Calculated properties

Fe5B2Si [I4/mcm]; PBE; calculated gap between filled and empty bands at the mesh's k-points, which can be wider than the band gap (0 if under 0.1 eV) 0.00 eV
NaMnZr2F11 [C2/m, #12]; PBE+U; calculated gap between filled and empty bands at the mesh's k-points, which can be wider than the band gap (0 if under 0.1 eV) 4.41 eV
AgCoGaF6 [P321, #150]; r2SCAN; calculated gap between filled and empty bands at the mesh's k-points, which can be wider than the band gap (0 if under 0.1 eV) 1.97 eV
Ca3ScMnO6 [C2/c, #15]; r2SCAN; calculated gap between filled and empty bands at the mesh's k-points, which can be wider than the band gap (0 if under 0.1 eV) 0.90 eV
KNa2NiF5 [P4/mbm, #127]; PBE+U; calculated gap between filled and empty bands at the mesh's k-points, which can be wider than the band gap (0 if under 0.1 eV) 3.09 eV
K3PtFeO4 [Cmcm]; PBE+U; calculated gap between filled and empty bands at the mesh's k-points, which can be wider than the band gap (0 if under 0.1 eV) 0.61 eV
Ba2SrMn2O7 [I4/mmm, #139]; r2SCAN; calculated gap between filled and empty bands at the mesh's k-points, which can be wider than the band gap (0 if under 0.1 eV) 0.00 eV
Sc2NiZn [P63cm, #185]; PBE; calculated gap between filled and empty bands at the mesh's k-points, which can be wider than the band gap (0 if under 0.1 eV) 0.00 eV
K2MgCrF7 [Imma, #74]; PBE+U; calculated gap between filled and empty bands at the mesh's k-points, which can be wider than the band gap (0 if under 0.1 eV) 4.03 eV
RbGdW2O8 [C2/c]; PBE+U; calculated gap between filled and empty bands at the mesh's k-points, which can be wider than the band gap (0 if under 0.1 eV) 3.27 eV
Eu4ZrZn15 [R-3m, #166]; PBE+U; calculated gap between filled and empty bands at the mesh's k-points, which can be wider than the band gap (0 if under 0.1 eV) 0.00 eV
manganese(III) metaphosphate [Cc, #9]; r2SCAN; calculated gap between filled and empty bands at the mesh's k-points, which can be wider than the band gap (0 if under 0.1 eV) 1.18 eV